Task: estimate the hybrid DFT (HSE06) result for wurtzite GaN with Si on 6.25% of the cation sites and compensating vacancies on 2.08% of the cation sites (stress-free, one quasi-random Ga44Si3N48 cell, single domain) (remark: not checked against measurements).
Answer: stiffness coefficient C11 359 GPa, stiffness coefficient C12 129 GPa, stiffness coefficient C13 94 GPa, stiffness coefficient C33 392 GPa and stiffness coefficient C44 99 GPa

Task: estimate the r2SCAN+rVV10 result for polar orthorhombic (Pca21) ZrO2 with Ba on 3.12% of the cation sites and compensating vacancies on 1.56% of the O sites (stress-free, one quasi-random Zr31BaO63 cell, single domain, axis 1 the long one and 3 along the polarization as counted from fluorite) (remark: not checked against measurements).
Answer: stiffness coefficient C11 356 GPa, stiffness coefficient C22 349 GPa, stiffness coefficient C33 351 GPa, stiffness coefficient C23 114 GPa, stiffness coefficient C13 104 GPa and stiffness coefficient C12 134 GPa

Q: What does r2SCAN+rVV10 give for Sr-doped polar orthorhombic ZrO$_2$ (Pca2₁) with Sr on 6.25% of cation sites and charge-compensating vacancies on 3.12% of O sites ((001) film at 0% biaxial strain, one quasi-random Zr30Sr2O62 cell, single domain, axis 1 the long one and 3 along the polarization as counted from fluorite) (remark: not checked against measurements)?
A: The stiffness coefficient C11 is 339 GPa, the stiffness coefficient C22 is 334 GPa, the stiffness coefficient C33 is 340 GPa, the stiffness coefficient C23 is 111 GPa, the stiffness coefficient C13 is 107 GPa and the stiffness coefficient C12 is 133 GPa.

Q: What does r2SCAN+rVV10 give for cation-codoped polar orthorhombic ZrO$_2$ containing Al (12.5% of cation sites) and Nb (12.5% of cation sites) (stress-free, one quasi-random Zr24Al4Nb4O64 cell, single domain, axis 1 the long one and 3 along the polarization as counted from fluorite) (remark: not checked against measurements)?
A: The stiffness coefficient C11 is 241 GPa, the stiffness coefficient C22 is 355 GPa, the stiffness coefficient C33 is 349 GPa, the stiffness coefficient C23 is 122 GPa, the stiffness coefficient C13 is 60 GPa and the stiffness coefficient C12 is 94 GPa.

Q: What does DFT-LDA give for charge-compensated Y/Gd co-doped polar orthorhombic HfO$_2$ (Pca2_1) with Y on 3.12% and Gd on 3.12% of cation sites and vacancies on 1.56% of O sites (stress-free, one quasi-random Hf30YGdO63 cell, single domain, axis 1 the long one and 3 along the polarization as counted from fluorite) (remark: not checked against measurements)?
A: The stiffness coefficient C11 is 405 GPa, the stiffness coefficient C22 is 396 GPa, the stiffness coefficient C33 is 387 GPa, the stiffness coefficient C23 is 135 GPa, the stiffness coefficient C13 is 133 GPa and the stiffness coefficient C12 is 166 GPa.

Q: What does DFT (r2SCAN) give for w-AlN:Gd with Gd at 16.7% of cation sites ((0001) film at -1% biaxial strain, one quasi-random Al40Gd8N48 cell, single domain) (remark: not checked against measurements)?
A: The stiffness coefficient C11 is 323 GPa, the stiffness coefficient C12 is 144 GPa, the stiffness coefficient C13 is 116 GPa, the stiffness coefficient C33 is 318 GPa and the stiffness coefficient C44 is 88 GPa.

Task: estimate the DFT (r2SCAN) result for polar orthorhombic (Pca21) ZrO2 with Ca on 6.25% of the cation sites and compensating vacancies on 3.12% of the O sites (stress-free, one quasi-random Zr30Ca2O62 cell, single domain, axis 1 the long one and 3 along the polarization as counted from fluorite) (remark: not checked against measurements; the polar phase is strongly distorted).
Answer: stiffness coefficient C11 308 GPa, stiffness coefficient C22 402 GPa, stiffness coefficient C33 398 GPa, stiffness coefficient C23 133 GPa, stiffness coefficient C13 103 GPa and stiffness coefficient C12 127 GPa

Q: What does DFT (PBEsol) give for w-GaN:Lu with Lu at 8.33% of cation sites ((0001) film at 0% biaxial strain, one quasi-random Ga44Lu4N48 cell, single domain) (remark: not checked against measurements)?
A: The stiffness coefficient C11 is 312 GPa, the stiffness coefficient C12 is 128 GPa, the stiffness coefficient C13 is 104 GPa, the stiffness coefficient C33 is 324 GPa and the stiffness coefficient C44 is 83 GPa.

Task: estimate the hybrid DFT (HSE06) result for polar orthorhombic (Pca21) Hf0.5Zr0.5O2 with Ga on 3.12% of the cation sites and Ta on 3.12% of the cation sites (stress-free, one quasi-random Hf15Zr15GaTaO64 cell, single domain, axis 1 the long one and 3 along the polarization as counted from fluorite) (remark: not checked against measurements).
Answer: stiffness coefficient C11 332 GPa, stiffness coefficient C22 404 GPa, stiffness coefficient C33 402 GPa, stiffness coefficient C23 130 GPa, stiffness coefficient C13 92 GPa and stiffness coefficient C12 125 GPa

Q: What does hybrid DFT (HSE06) give for Mg-Hf co-doped wurtzite GaN with 4.17% Mg and 4.17% Hf on the cation sites (stress-free, one quasi-random Ga44Mg2Hf2N48 cell, single domain) (remark: not checked against measurements)?
A: The stiffness coefficient C11 is 346 GPa, the stiffness coefficient C12 is 133 GPa, the stiffness coefficient C13 is 102 GPa, the stiffness coefficient C33 is 363 GPa and the stiffness coefficient C44 is 94 GPa.

Q: What does DFT (PBEsol) give for Mg-doped polar orthorhombic ZrO$_2$ (Pca2₁) with Mg on 3.12% of cation sites and charge-compensating vacancies on 1.56% of O sites ((001) film at +2% biaxial strain, one quasi-random Zr31MgO63 cell, single domain, axis 1 the long one and 3 along the polarization as counted from fluorite) (remark: not checked against measurements)?
A: The stiffness coefficient C11 is 241 GPa, the stiffness coefficient C22 is 337 GPa, the stiffness coefficient C33 is 330 GPa, the stiffness coefficient C23 is 105 GPa, the stiffness coefficient C13 is 73 GPa and the stiffness coefficient C12 is 73 GPa.

Q: What does hybrid DFT (HSE06) give for w-GaN:La with La at 33.3% of cation sites (stress-free, one quasi-random Ga32La16N48 cell, single domain) (remark: not checked against measurements)?
A: The stiffness coefficient C11 is 184 GPa, the stiffness coefficient C12 is 100 GPa, the stiffness coefficient C13 is 99 GPa, the stiffness coefficient C33 is 215 GPa and the stiffness coefficient C44 is 40 GPa.

Q: What does DFT (r2SCAN) give for Er-doped polar orthorhombic ZrO$_2$ (Pca2₁) with Er on 6.25% of cation sites and charge-compensating vacancies on 1.56% of O sites ((001) film at +2% biaxial strain, one quasi-random Zr30Er2O63 cell, single domain, axis 1 the long one and 3 along the polarization as counted from fluorite) (remark: not checked against measurements)?
A: The stiffness coefficient C11 is 209 GPa, the stiffness coefficient C22 is 342 GPa, the stiffness coefficient C33 is 339 GPa, the stiffness coefficient C23 is 105 GPa, the stiffness coefficient C13 is 62 GPa and the stiffness coefficient C12 is 60 GPa.

Q: What does r2SCAN+rVV10 give for charge-compensated Al/Sc co-doped polar orthorhombic ZrO$_2$ (Pca2_1) with Al on 6.25% and Sc on 6.25% of cation sites and vacancies on 3.12% of O sites (stress-free, one quasi-random Zr28Al2Sc2O62 cell, single domain, axis 1 the long one and 3 along the polarization as counted from fluorite) (remark: not checked against measurements; a more distorted form of the stress-free polar phase is lower)?
A: The stiffness coefficient C11 is 297 GPa, the stiffness coefficient C22 is 372 GPa, the stiffness coefficient C33 is 371 GPa, the stiffness coefficient C23 is 126 GPa, the stiffness coefficient C13 is 103 GPa and the stiffness coefficient C12 is 124 GPa.

Q: What does r2SCAN+rVV10 give for Sr-doped polar orthorhombic Hf$_{0.25}$Zr$_{0.75}$O$_2$ (Pca2₁) with Sr on 3.12% of cation sites and charge-compensating vacancies on 1.56% of O sites (stress-free, one quasi-random Zr24Hf7SrO63 cell, single domain, axis 1 the long one and 3 along the polarization as counted from fluorite) (remark: not checked against measurements)?
A: The stiffness coefficient C11 is 366 GPa, the stiffness coefficient C22 is 368 GPa, the stiffness coefficient C33 is 364 GPa, the stiffness coefficient C23 is 120 GPa, the stiffness coefficient C13 is 111 GPa and the stiffness coefficient C12 is 142 GPa.

Task: estimate the r2SCAN+rVV10 result for Al$_{0.75}$Sc$_{0.25}$N (wurtzite), O content 6.25% of anion sites, compensating cation vacancies 2.08% of cation sites ((0001) film at -2% biaxial strain, one quasi-random Al35Sc12N45O3 cell, single domain) (remark: not checked against measurements).
Answer: stiffness coefficient C11 338 GPa, stiffness coefficient C12 164 GPa, stiffness coefficient C13 126 GPa, stiffness coefficient C33 300 GPa and stiffness coefficient C44 88 GPa